First-principles data

## C (carbon) (space group Fd-3m), substitutional zinc impurity, charge 0, spin 1, about C2v symmetry, nucleus: C with 3 C at 1.48 to 1.51 Å and 1 Zn at 1.78 Å, 2.94 Å from the atom with the most spin, mean of 2 alike
HSE06 results
¹³C Fermi contact term a: 8.84 MHz
axial component b of the carbon-13 hyperfine tensor (A∥ = a + 2b): 8.21 MHz
integrated spin magnetization in the atom's Voronoi volume: 0.133 electrons
site-projected net spin of s character (PAW sphere): 0.005 electrons
PAW-sphere p spin population of the atom: 0.088 electrons

## 4H-silicon carbide, platinum interstitial defect, 4H polytype, charge +1, spin 1/2, about C1 symmetry, nucleus: C with 4 Si at 1.80 to 1.90 Å, 2.84 Å from the atom with the most spin
r2SCAN on HSE06 geometries results
remark: in a test radical the isotropic part was over 25% off the all-electron value
¹³C Fermi contact term a: 24.7 MHz
axial component b of the carbon-13 hyperfine tensor (A∥ = a + 2b): 5.36 MHz

## monoclinic zirconium oxide, oxygen-site carbon adjacent to zirconium-site silicon, charge +3, spin 1/2, on the O site with 3 Zr at a mean 2.09 Å, about C1 symmetry, nucleus: C with 2 O at 1.33 to 1.37 Å, 1 Si at 1.85 Å and 1 Zr at 2.73 Å, part of the defect and with the most spin
HSE06 results
¹³C Fermi contact term a: 109 MHz
axial component b of the carbon-13 hyperfine tensor (A∥ = a + 2b): 52.9 MHz
integrated spin magnetization in the atom's Voronoi volume: 0.548 electrons
site-projected net spin of s character (PAW sphere): 0.024 electrons
PAW-sphere p spin population of the atom: 0.266 electrons